First-principles data

Q: What does PET-OMAD-S (machine-learned potential) give for Si at the Pt position in Cu3Au-type TiPt3 (site fraction 1/24)?
A: The ΔE_sub is 0.68 eV.

Task: estimate the r2SCAN+D3(BJ)-ATM result for Sr at the Y position in Mg3La4Y [P4/mmm, No. 123] (site fraction 1/4).
Answer: ΔE_sub 0.43 eV

Q: What does PET-OMat-S (machine-learned potential) give for Ge substituting for As (site 1 of 2) in Al3PAs2 [P63mc] (1 in 16)?
A: The ΔE_sub is 1.66 eV.

Q: What does r²SCAN give for Ge at the Sn position in Cu2HgSnSSe3 [Cm, No. 8] (site fraction 1/4)?
A: The ΔE_sub is 0.29 eV.

Task: estimate the rev-vdW-DF2 result for vanadium at the Nb position in NbReS4 [P-1, No. 2] (site fraction 1/6) (remark: doubtful: it includes the strain energy of another functional's geometry).
Answer: ΔE_sub 0.28 eV

Q: What does r²SCAN give for Sn at the Zr position in Y3Zr2N4 [P-3m1, No. 164] (site fraction 1/8)?
A: The ΔE_sub is 6.15 eV.

Q: What does vdW-DF2 give for Se at the Ge position in kesterite CZGeS [I-4, No. 82] (site fraction 1/4) (remark: doubtful: it includes the strain energy of another functional's geometry)?
A: The ΔE_sub is 2.25 eV.

Q: What does r²SCAN give for Ag substituting for Hf in HfGeO4 [C2/c] (1 in 4)?
A: The ΔE_sub is 14.50 eV.

Q: What does TPSS give for Hf at the Ti position in Ti2WRu6Al3 [P-3m1, No. 164] (site fraction 1/6) (remark: doubtful: it includes the strain energy of another functional's geometry)?
A: The ΔE_sub is 0.17 eV.

Q: What does r²SCAN give for In at the Zn position (site 1 of 3) in Mg2Zn5O7 [C2/m, No. 12] (site fraction 1/15) (remark: doubtful)?
A: The ΔE_sub is 1.71 eV.

Task: estimate the r2SCAN+SOC result for Pb at the Ti position (6-fold site) in Ti3AlC2 (titanium aluminium carbide 312) [P63/mmc, No. 194] (site fraction 1/24).
Answer: ΔE_sub 8.99 eV

Q: What does optB86b-vdW give for Al at the vanadium position in B2 VRu (site fraction 1/16) (remark: doubtful: it includes the strain energy of another functional's geometry)?
A: The ΔE_sub is -1.73 eV.

Q: What does LDA give for Sn at the Ga position (site 1 of 7) in Ga7P2Sb5 [Cm, No. 8] (site fraction 1/21) (remark: doubtful: it includes the strain energy of another functional's geometry)?
A: The ΔE_sub is 1.08 eV.

Task: estimate the r2SCAN-L result for Nb at the Ta position (11-fold site) in TaRuB [Pmma, No. 51] (site fraction 1/12) (remark: doubtful: it includes the strain energy of another functional's geometry).
Answer: ΔE_sub 0.03 eV

Task: estimate the GGA-PBEsol result for Nb at the Ta position in Ba3Ta2O7 [I4/mmm, No. 139] (site fraction 1/4).
Answer: ΔE_sub 0.05 eV

Q: What does r2SCAN+SOC give for Ag at the Pd position in Rh2Pd [P-3m1, No. 164] (site fraction 1/9)?
A: The ΔE_sub is 0.41 eV.

Task: estimate the GGA-PBEsol result for As at the N position in GaAlNSb [Cc, No. 9] (site fraction 1/8).
Answer: ΔE_sub 0.81 eV

Task: estimate the N12 result for In at the Si position in NbNiSi [P4/nmm, No. 129] (site fraction 1/8) (remark: doubtful: it includes the strain energy of another functional's geometry).
Answer: ΔE_sub 3.29 eV

Task: estimate the HSE06 result for As at the P position (4-fold site) in BaCu2P2 [Cmme, No. 67] (site fraction 1/12).
Answer: ΔE_sub -0.18 eV

Task: estimate the vdW-DF2 result for Sc substituting for Hf in CaY2HfAs4 [P2/m] (1 in 4) (remark: doubtful: it includes the strain energy of another functional's geometry).
Answer: ΔE_sub -0.67 eV

Task: estimate the HSE06 result for P at the O position (site 1 of 3) in La4Ni3O8 (La-438) [Fmmm, No. 69] (site fraction 1/16) (remark: doubtful: it includes the strain energy of another functional's geometry).
Answer: ΔE_sub 2.24 eV

Q: What does SevenNet-0+D3(BJ) (machine-learned potential) give for Mg at the Ca position (site 2 of 2) in two-layer pseudowollastonite (monocalcium silicate) [C2/c, No. 15] (site fraction 1/6)?
A: The ΔE_sub is 1.87 eV.

Q: What does LDA give for Sb substituting for Te in Cu2ZnSiSe2Te2 [C2] (1 in 12) (remark: doubtful: it includes the strain energy of another functional's geometry)?
A: The ΔE_sub is 0.88 eV.

Q: What does r2SCAN+rVV10 give for Ir at the Se position (site 2 of 2) in beta-selenious anhydride (site fraction 1/8) (remark: doubtful)?
A: The ΔE_sub is 2.47 eV.

Q: What does HSE06 give for Nb at the Lu position in zircon lutetium vanadate (site fraction 1/6)?
A: The ΔE_sub is 5.17 eV.

Q: What does HSE06 give for Ti at the vanadium position in V2MoB6 [P6/mmm, No. 191] (site fraction 1/6) (remark: doubtful: it includes the strain energy of another functional's geometry)?
A: The ΔE_sub is -1.12 eV.

Task: estimate the LDA result for Cl at the O position (next to 1 Ca, 1 Te and 1 Zr) in CaZr2TeO8 [Cmmm, No. 65] (site fraction 1/16) (remark: doubtful: it includes the strain energy of another functional's geometry).
Answer: ΔE_sub 2.87 eV

Task: estimate the GGA-PBEsol result for As at the Sc position in wolframite-type scandium orthotantalate [P2/c, No. 13] (site fraction 1/4).
Answer: ΔE_sub 7.08 eV

Q: What does TPSS give for Ir at the Ta position in wolframite indium orthotantalate (site fraction 1/4) (remark: doubtful: it includes the strain energy of another functional's geometry)?
A: The ΔE_sub is 8.77 eV.

Task: estimate the r²SCAN result for Zr substituting for W (site 1 of 2) in TaW2MoP4 [P3m1] (1 in 8).
Answer: ΔE_sub -1.94 eV

Task: estimate the optB88-vdW result for Zr at the Nb position in NbS (niobium(II) sulfide) [P3m1, No. 156] (site fraction 1/18) (remark: doubtful: it includes the strain energy of another functional's geometry).
Answer: ΔE_sub -1.45 eV

Task: estimate the MACE-MPA-0 (machine-learned potential) result for Bi at the Si position in Mn3Si (trimanganese silicide) [P4/mmm, No. 123] (site fraction 1/8).
Answer: ΔE_sub 4.21 eV